LN-type ZnTiO₃, point defect N_O, under the most favorable growth conditions for the defect
functional: r²SCAN with HSE06 band edges
formation energy E_f of the defect with charge +2 for a Fermi level at the top of the valence band: -0.24 eV

tetragonal CuZn₂AlS₄ (I4̄2m, #121), Dy substitutional on Cu, at the allowed chemical potentials that minimize its formation energy
functional: r²SCAN with HSE06 band edges
remark: further charges may be stable
formation energy E_f of the defect with charge +2 for a Fermi level at the top of the valence band: -0.09 eV
formation energy E_f of the defect with charge 0 for a Fermi level at the top of the valence band: 4.33 eV
formation energy E_f of the defect with charge -2 for a Fermi level at the top of the valence band: 10.56 eV

pyrochlore Tm₂Ti₂O₇, point defect Cl_O, 48f (0.42, 0.12, 0.12), growth conditions giving the lowest defect formation energy
functional: r²SCAN with HSE06 band edges
remark: further charges may be stable
formation energy E_f of the defect with charge +1 for a Fermi level at the top of the valence band: -1.15 eV

BaTi₄O₉ (Pmmn, #59), point defect Mn_Ti, lattice site 4e (0.25, 0.63, 0.25), growth environment where the defect forms most readily
functional: r²SCAN with HSE06 band edges
remark: further charges may be stable
formation energy E_f of the defect with charge +1 for a Fermi level at the top of the valence band: -0.59 eV
formation energy E_f of the defect with charge 0 for a Fermi level at the top of the valence band: 0.32 eV

Ba4Ti3O10 (Fmm2), interstitial Ti, in the growth that favours it most
functional: r²SCAN with HSE06 band edges
remark: further charges may be stable
formation energy E_f of the defect with charge +4 for a Fermi level at the top of the valence band: -9.83 eV

Ca4Bi2O (I4/mmm), F on O's site, in the growth that favours it most
functional: r²SCAN+rVV10 with HSE06 band edges
remark: further charges may be stable
formation energy E_f of the defect with charge +1 for a Fermi level at the top of the valence band: -0.89 eV
formation energy E_f of the defect with charge 0 for a Fermi level at the top of the valence band: 0.53 eV

Zr₃O₃N₂ (Cm, #8), point defect S_N, 2a position (0.09, 0, 0.18), optimal growth conditions for forming this defect
functional: r²SCAN with HSE06 band edges
remark: further charges may be stable
formation energy E_f of the defect with charge +1 for a Fermi level at the top of the valence band: -0.24 eV

Sr₄AlNbO₈ (P2₁/c, #14), point defect W_Nb, under the most favorable growth conditions for the defect
functional: r²SCAN with HSE06 band edges
formation energy E_f of the defect with charge +1 for a Fermi level at the top of the valence band: -3.29 eV
formation energy E_f of the defect with charge 0 for a Fermi level at the top of the valence band: 0.49 eV
formation energy E_f of the defect with charge -1 for a Fermi level at the top of the valence band: 4.71 eV

Y2Hf2O5Se2 (I4/mmm), N on O's site, site 8g at 0 0.5 0.1, in the growth that favours it most
functional: r²SCAN with HSE06 band edges
remark: further charges may be stable
formation energy E_f of the defect with charge 0 for a Fermi level at the top of the valence band: 1.50 eV
formation energy E_f of the defect with charge -1 for a Fermi level at the top of the valence band: 1.77 eV

wurtzite-stannite Cu₂HgSiSe₄, point defect Hg_Cu, under the most favorable growth conditions for the defect
functional: r²SCAN with HSE06 band edges
remark: further charges may be stable
formation energy E_f of the defect with charge -1 for a Fermi level at the top of the valence band: 2.33 eV

Sr₃B₆O₁₁F₂ (P2₁, #4), point defect O_F, 2a position (0.34, 0.44, 0.9), optimal growth conditions for forming this defect
functional: r²SCAN with HSE06 band edges
formation energy E_f of the defect with charge -1 for a Fermi level at the top of the valence band: 3.87 eV

zircon-type ScVO₄ (I4₁/amd, #141), point defect Cl_O, under the most favorable growth conditions for the defect
functional: r²SCAN with HSE06 band edges
remark: further charges may be stable
formation energy E_f of the defect with charge +1 for a Fermi level at the top of the valence band: -0.83 eV

Zn₃WN₄ (Pmn2₁, #31), point defect W_Zn, 4b site (0.25, 0.33, 0.5), in equilibrium with the compound's decomposition products
functional: r²SCAN with HSE06 band edges
formation energy E_f of the defect with charge +4 for a Fermi level at the top of the valence band: -4.00 eV
formation energy E_f of the defect with charge +3 for a Fermi level at the top of the valence band: -2.82 eV
formation energy E_f of the defect with charge +2 for a Fermi level at the top of the valence band: -1.14 eV
formation energy E_f of the defect with charge +1 for a Fermi level at the top of the valence band: 1.13 eV

MgHf₂O₅ (Cmcm, #63), point defect Al_Hf, under the most favorable growth conditions for the defect
functional: r²SCAN with HSE06 band edges
remark: further charges may be stable
formation energy E_f of the defect with charge +1 for a Fermi level at the top of the valence band: 0.86 eV
formation energy E_f of the defect with charge 0 for a Fermi level at the top of the valence band: 2.42 eV
formation energy E_f of the defect with charge -1 for a Fermi level at the top of the valence band: 3.81 eV

Ba₄Bi₂O (I4mm, #107), point defect F_O, under the most favorable growth conditions for the defect
functional: r²SCAN+rVV10 with HSE06 band edges
formation energy E_f of the defect with charge +1 for a Fermi level at the top of the valence band: -1.07 eV
formation energy E_f of the defect with charge 0 for a Fermi level at the top of the valence band: 0.00 eV

La₃AlO₆ (Cmc2₁, #36), point defect Pr_La, 4a position (0, 0.11, 0), optimal growth conditions for forming this defect
functional: r²SCAN with HSE06 band edges
formation energy E_f of the defect with charge 0 for a Fermi level at the top of the valence band: 0.00 eV

rutile HfO₂, point defect F_O, under the most favorable growth conditions for the defect
functional: r²SCAN with HSE06 band edges
formation energy E_f of the defect with charge 0 for a Fermi level at the top of the valence band: 1.13 eV

NaBa3TaO6 (R-3c), Na on Ba's site, in the growth that favours it most
functional: r²SCAN with HSE06 band edges
formation energy E_f of the defect with charge 0 for a Fermi level at the top of the valence band: 1.49 eV

Nb₂MoO₈ (P1, #1), point defect Fe_Nb, 1a position (0.37, 0.13, 0.26), optimal growth conditions for forming this defect
functional: r²SCAN with HSE06 band edges
formation energy E_f of the defect with charge +1 for a Fermi level at the top of the valence band: 2.08 eV
formation energy E_f of the defect with charge 0 for a Fermi level at the top of the valence band: 2.72 eV
formation energy E_f of the defect with charge -1 for a Fermi level at the top of the valence band: 4.05 eV
formation energy E_f of the defect with charge -2 for a Fermi level at the top of the valence band: 6.06 eV

Sr₂DyNbO₆ (P2₁/c, #14), vanadium dopant on a Nb site, under the most favorable growth conditions for the defect
functional: r²SCAN with HSE06 band edges
remark: further charges may be stable
formation energy E_f of the defect with charge +1 for a Fermi level at the top of the valence band: 0.31 eV
formation energy E_f of the defect with charge 0 for a Fermi level at the top of the valence band: 1.30 eV
formation energy E_f of the defect with charge -1 for a Fermi level at the top of the valence band: 4.51 eV
formation energy E_f of the defect with charge -2 for a Fermi level at the top of the valence band: 8.51 eV

GeSi₂O₆ (C2/c, #15), point defect Al_Ge, under the most favorable growth conditions for the defect
functional: r²SCAN with HSE06 band edges
remark: further charges may be stable
formation energy E_f of the defect with charge 0 for a Fermi level at the top of the valence band: 1.53 eV
formation energy E_f of the defect with charge -1 for a Fermi level at the top of the valence band: 4.00 eV

alpha-PbO2-type SnO2 (Pbcn), Sb on Sn's site, in the growth that favours it most
functional: r²SCAN with HSE06 band edges
remark: further charges may be stable
formation energy E_f of the defect with charge 0 for a Fermi level at the top of the valence band: 0.06 eV

BaSiO3 (R-3m), Pr on Ba's site, site 6c at 0 0 0.21, in the growth that favours it most
functional: r²SCAN with HSE06 band edges
remark: further charges may be stable
formation energy E_f of the defect with charge +1 for a Fermi level at the top of the valence band: -3.10 eV

LiNbO3-type ZnGeO₃ (R3c, #161), point defect Cl_O, under the most favorable growth conditions for the defect
functional: r²SCAN with HSE06 band edges
remark: further charges may be stable
formation energy E_f of the defect with charge +1 for a Fermi level at the top of the valence band: 0.13 eV